Computed values

PtCu5 (Cmmm, no. 65), at 5 gigapascals; PBEsol; B0: 213 GPa
Mn3Co (I4/mmm, no. 139); PET-OMat-S (machine-learned potential); B0: 120 GPa
InTe (Fm-3m, no. 225), at 1.5 gigapascals; r2SCAN; B0: 53 GPa [expt.: InTe (6-coordinate, Fm-3m) at ambient pressure: bulk modulus 69.7 GPa]
ordered Ba0.25Ca0.75O (Pm-3m, no. 221); PBEsol; B0: 99 GPa
Hf4Si5Ge3 (Cm); PET-OMat-S (machine-learned potential); B0: 117 GPa
LaIn2BiTe4 (P2/m, no. 10); N12; B0: 28 GPa
ZrPd5Ga (P4/mmm); PBEsol; B0: 175 GPa
Rb3ClBr2 (P-3m1), on the lattice of Cs3ClBr2; r2SCAN; B0: 6 GPa